Calculated properties

At the ωB97M-V/SMD//B3LYP-D4 with no outer waters level, aqueous [Zn(C2H4NO2)2(H2O)2] (octahedral, singlet, ligand bound by 2 amine N and 2 carboxyl O; ligand, in any protonation state: glycinate) shows a Wiberg bond index (WBI) for Zn–N(amine) of 0.16, a Zn–O(carboxyl) Wiberg bond index of 0.11 and a Wiberg bond index for Zn–O(aqua) of 0.08.